Calculated properties

Formula & Symmetry & Case & Method & Remark & Result \\
\hline
single Ta atom on freestanding pristine monolayer GaS & - & - & HSE06+rVV10 on r2SCAN+rVV10 geometries & not checked against measurements; a lower state that displaces an atom of the sheet isn't counted & permeation barrier across the sheet, referenced to the lowest-energy site 1.41 eV \\
amorphous Ga2O3 & - & Ga atom (neighbours O at 1.87, 1.88, 1.92, 1.94 and 2.22 Å; nearest metal Ga at 2.81 Å; 2.31 Å from the defect) at an O vacancy (charge +2; the missing O was bonded to 3 Ga; nearest metals Ga at 2.2 Å, Ga at 2.3 Å, Ga at 2.7 Å, Ga at 3.3 Å and Ga at 3.8 Å) & r2SCAN & not checked against measurements; a learned potential made the glass; without the cell's charged background, about 0.2 eV higher per unit of positive charge; with the core hole its sign may differ & initial-state ΔBE(Ga 1s) vs. the Ga mean in the defect-free film 0.58 eV; initial-state Ga 1s core-level shift (CLS) from the same atom's binding energy in the pristine structure 0.67 eV \\
CaNi12B6 & R-3m, No. 166 & relaxed using the r2SCAN functional & PBEsol & - & (ρ₀λ)_a, constant mean free path 14.5 ×10⁻¹⁶ Ω m²; ρ₀λ product along c (constant mean free path approximation) 13.7 ×10⁻¹⁶ Ω m²; ρλ product (constant mean free path, from the direction-averaged conductivity) 14.2 ×10⁻¹⁶ Ω m² \\
monoclinic hafnium(IV) oxide & - & W–vacancy complex (W_Hf–V_Hf), lowest-energy structure taken separately for each charge & HSE06 & not checked against measurements & change in defect formation energy at -1.5% volumetric strain under hydrostatic deformation, charge state -2, Fermi level at the VBM 11 meV; change in defect formation energy at +1.5% volumetric strain under hydrostatic deformation, charge state -2, Fermi level at the VBM -4 meV; ΔE_form (+2% biaxial strain, (001) plane, q = -2, E_F at VBM) -236 meV; formation energy change ΔE_form at the VBM for defect charge -2 (uniaxial stress ∥ [100], -1% strain) 97 meV; formation energy change ΔE_form at the VBM for defect charge -2 (uniaxial stress ∥ [100], +1% strain) -105 meV \\
surface reaction CH3NH_ads → CH3_ads + NH_ads on Mo5Si3(110), Si termination & - & - & harmonic transition-state theory on r2SCAN+rVV10//rev-vdW-DF2 & the same calculation in rev-vdW-DF2 missed its lab check on barriers & log10 of the forward rate constant in s⁻¹ at 200 °C -12.5; log10 of the forward rate constant in s⁻¹ at 300 °C -7.9; log10 of the forward rate constant in s⁻¹ at 400 °C -4.6; log10 of the reverse rate coefficient in s⁻¹ per surface site at 300 °C, for unit coverages of the reacting species -13.0 \\
loss of one H atom from adsorbed BHCl2 to the Mo(321) surface, leaving BCl2* and H* & - & - & harmonic transition-state theory on rev-vdW-DF2 & this method missed its lab check on barriers; a reactant or product has no intact minimum & log10 of the forward rate constant in s⁻¹ at 200 °C 8.0; log10 of the forward rate constant in s⁻¹ at 300 °C 9.0; log10 of the forward rate constant in s⁻¹ at 400 °C 9.7; log10 of the reactive uptake coefficient per gas-surface collision at T = 300 °C 0.0 \\
gaseous Hf(NEtMe)4⁻ & - & doublet, anion of: tetrakis(ethylmethylamido)hafnium (TEMAH) & ωB97X-D3(BJ) & more diffuse functions might bind the anion more; the ion is at best metastable & smallest hafnium–nitrogen internuclear separation (central atom to ligand) 2.114 Å; maximum centre-to-ligand Hf–N distance 2.142 Å; minimum bond angle θ(N–Hf–N) 96 deg; maximum N–Hf–N valence angle 137 deg \\
reaction Ta((CH3)3CN)* → Ta* + (CH3)3CN* on N-terminated ε-TaN(10-11) & - & - & harmonic transition-state theory on rev-vdW-DF2 & this method missed its lab check on barriers; no saddle, and the path may rise further & log10 of the forward rate constant in s⁻¹ at 200 °C 1.6; log10 of the forward rate constant in s⁻¹ at 300 °C 3.6; log10 of the forward rate constant in s⁻¹ at 400 °C 5.0; log10 of the reverse rate coefficient in s⁻¹ per surface site at 300 °C, for unit coverages of the reacting species 5.2 \\
N_O defect in a-In-Ga-Zn-O with a cation ratio of In:Ga:Zn = 3:2:1 & - & charge -1, as a nitride ion, with N bonded to Ga at 1.94 Å, Ga at 1.99 Å, In at 2.09 Å, In at 2.15 Å & r2SCAN & a learned potential made the glass & highest harmonic vibrational frequency of the defect atoms (host fixed) 661 cm⁻¹; Bader charge of that N -1.56 e \\
substrate-free film with 6 layers of cations cut parallel to (100) from a theta-phase Al2O3 crystal (C2/m) & - & indexed with a = 11.8 Å, b = 2.9 Å, c = 5.6 Å, (2×1) slab, each surface with 1 adsorbed H2O per 33 Å² & LDA on r2SCAN+rVV10 geometries & not checked against measurements & E_rel (refs. bulk R-3c α phase and free H2O, 0 K) 202.1 meV per cation; energy of the crystal that it was cut from relative to the bulk α (corundum, R-3c) phase 127.8 meV per cation \\
bare anatase TiO2(101) & - & ordered monolayer of the carboxylic acid C7H6O2 (R-COOH → RCOO* + H*, R = phenyl, H* on a surface anion), 2.58 molecules per nm², 1 per cell & optB88-vdW on rev-vdW-DF2 geometries & not checked against measurements & grafting energy per molecule from the vapour onto the ungrafted surface (favourable when negative) -1.76 eV \\
gallium mononitride (GaN) & F-43m, No. 216 & Cd_Ga at the (111) intrinsic stacking fault, in the q = -1 charge state & PBEsol on r2SCAN geometries & not checked against measurements & dopant segregation energy at the site closest to the fault plane, taken from the side of the polar fault with the lower dopant energy, negative values meaning segregation is favored 0.102 eV; dopant segregation energy at the most favorable site near the fault, taken from the side of the polar fault with the lower dopant energy, negative values meaning segregation is favored -0.005 eV \\
3C-SiC & F-43m & interstitial C, 3C polytype, charge +1, spin 1/2, about D2 symmetry, nucleus: Si with 4 C at 1.87 to 1.89 Å, 7.35 Å from the atom with the most spin, mean of 4 alike & r2SCAN on HSE06 geometries & the isotropic part lacks core polarization & isotropic hyperfine constant a(²⁹Si) -7.78 MHz; ²⁹Si anisotropic hyperfine parameter b (with A∥ = a + 2b) -0.22 MHz \\
β-Si3N4 & P63/m & Pb on Si's site, net spin 0 μB at charge 0 and 1 μB at charge -1 & DD-r2SCAN & one charge is never the lowest (negative U); such values missed their lab check & relaxation energy in charge state 0, from the equilibrium geometry of charge state -1 1.04 eV; S_HR in charge state 0, from the geometry of charge state -1 18; ħω_eff, charge state q = 0, along the 0/-1 configuration coordinate 52 meV; relaxation energy in charge state -1, from the equilibrium geometry of charge state 0 1.00 eV; S_HR in charge state -1, from the geometry of charge state 0 18; ħω_eff, charge state q = -1, along the 0/-1 configuration coordinate 47 meV \\
dissociation of adsorbed Al(CH2CHCH2) into Al* and CH2CHCH2* on Al/Ir-terminated IrAl(110) & - & - & rev-vdW-DF2 & this method missed its lab check & activation energy from the adsorbed reactant 0.68 eV \\
MoO(NH3)(OH)* → MoO(H2O)(NH2)* on the Mo/N-terminated β-Mo2N(001) surface & - & - & RPBE//rev-vdW-DF2 & only an estimate, as no saddle converged & activation energy from the adsorbed reactant 1.36 eV \\